First-principles data

SevenNet-l3i5 (machine-learned potential) run on Br1 Cd2 Cl1 H2 O2 [No. 156], 1:1 superlattice finished: bulk modulus = 32 GPa
MACE-MPA-0 (machine-learned potential) run on Cd4 S1 Se2 Te1 [No. 47] finished: bulk modulus = 52 GPa
GGA-PBE run on Lu1 O3 Y1 [No. 164], 2:2 superlattice finished: bulk modulus = 147 GPa
PET-OMAD-S (machine-learned potential) run on BaSrPt2As2 [P-3m1], 1 + 1 superlattice finished: bulk modulus = 72 GPa
PET-OMat-S (machine-learned potential) run on NbW2CrAsP [P4mm], 1 + 1 superlattice finished: bulk modulus = 187 GPa
SevenNet-l3i5+D3(BJ) (machine-learned potential) run on Hf1 O8 Sn2 Zr1 [No. 21] finished: bulk modulus = 166 GPa
MEAM (force field) run on Co1 Fe2 Mn2 Ni1 [No. 99], 1:1 superlattice finished: bulk modulus = 169 GPa
r²SCAN run on CuAu-I-type Ga₂SbAs, 1:1 superlattice (remark: doubtful: the k-mesh, or the interpolation on it, may be too coarse) finished: bulk modulus = 61 GPa
SevenNet-0 (machine-learned potential) run on Co6 Mo1 W1 [No. 187] finished: bulk modulus = 269 GPa
PET-OMat-S (machine-learned potential) run on Ni1 Ru1 Si4 [No. 129], 2:2 superlattice finished: bulk modulus = 161 GPa
PET-OMat-S (machine-learned potential) run on ZrTiGe2 [Pmn21] finished: bulk modulus = 123 GPa
PET-MAD-S 1.6+D3(BJ) (machine-learned potential) run on Hf1 S2 Se2 Zr1 [No. 156], 2:2 superlattice finished: bulk modulus = 35 GPa